## polar orthorhombic HfO<sub>2</sub> (No. 29), complex of a missing O atom and a N atom occupying an O lattice site, in the energetically most favorable arrangement on its migration route
DFT-PBEsol results
remark: a rival form or path lies close; not checked against measurements
lowest of the three principal elastic dipole components, charge -1, Fermi level pinned to the VBM (positive = lattice dilation): -1.1 eV
elastic dipole tensor, middle principal component, q = -1, E<sub>F</sub> at VBM, positive if the defect expands the lattice: -0.8 eV
maximum principal elastic dipole, charge -1, E<sub>F</sub> − E<sub>VBM</sub> = 0 (positive for expansion): 3.6 eV

## 4H-SiC, interstitial Ni atom, minimum-energy configuration at every charge state
DFT-HSE06 results
remark: not checked against measurements
lowest of the three principal elastic dipole components, charge +2, Fermi level pinned to the VBM (positive = lattice dilation): 2.3 eV
elastic dipole tensor, middle principal component, q = +2, E<sub>F</sub> at VBM, positive if the defect expands the lattice: 15.1 eV
maximum principal elastic dipole, charge +2, E<sub>F</sub> − E<sub>VBM</sub> = 0 (positive for expansion): 15.1 eV

## diamond cubic Si (No. 227), complex of a substitutional In impurity and a substitutional Ga impurity, minimum-energy configuration at every charge state
DFT-HSE06 results
lowest eigenvalue of the elastic dipole tensor in charge state 0 (positive for lattice expansion): 1.1 eV
P<sub>2</sub> (q = 0), elastic dipole tensor eigenvalue with P<sub>1</sub> ≤ P<sub>2</sub> ≤ P<sub>3</sub> (positive for expansion): 14.3 eV
largest principal value of the elastic dipole tensor in charge state 0 (positive for lattice expansion): 14.3 eV

## wurtzite AlN (No. 186), complex of a Si atom occupying an Al lattice site and a C atom occupying a N lattice site, minimum-energy configuration at every charge state
DFT-r2SCAN results
remark: not checked against measurements
lowest of the three principal elastic dipole components, charge +1, Fermi level pinned to the VBM (positive = lattice dilation): -1.8 eV
elastic dipole tensor, middle principal component, q = +1, E<sub>F</sub> at VBM, positive if the defect expands the lattice: -1.2 eV
maximum principal elastic dipole, charge +1, E<sub>F</sub> − E<sub>VBM</sub> = 0 (positive for expansion): 4.6 eV